DFT results

Within r²SCAN+rVV10, a single adsorbed titanium atom on (110)-oriented copper strained 1.5% in biaxial tension (remark: the adatom is metastable, as it's lower once it enters or rearranges the surface) is found to have a shortest distance to an Cu atom at the most stable adsorption site of 2.47 angstrom, a h_ad at the global-minimum site (zero at the clean surface's outermost atom) of 1.27 angstrom, a Bader charge at the preferred adsorption site of 1.05 e and a size of the adatom's Hirshfeld spin moment at its lowest-energy binding site of 1.67 Bohr magnetons.